r²SCAN+rVV10//rev-vdW-DF2 run on the reaction Ru(CH2CHCHCH2)(CO)3* → Ru(CH2CHCHCH)(CO)3* + H* on Ru(0001) precovered with 7.5 NH per nm², 1.59 nm² cell (remark: the same calculation in rev-vdW-DF2 missed its lab check on clean surfaces' barriers; the layer has a lower arrangement that the search missed; it binds differently on the clean surface) finished: coverage-induced shift of the transition-state energy from its clean-surface value, both relative to the gas phase = 1.56 eV